Simulation summary

Task: estimate the TASK result for B31 NiSi (remark: not checked against measurements).
Answer: product of bulk resistivity and electron mean free path for current along a, with constant mean free path 10.8 ×10⁻¹⁶ Ω m², resistivity–mean free path product for transport along b, constant-λ approximation 13.4 ×10⁻¹⁶ Ω m², resistivity–mean free path product for transport along c, constant-λ approximation 14.5 ×10⁻¹⁶ Ω m² and ρλ averaged over directions at constant λ 12.7 ×10⁻¹⁶ Ω m²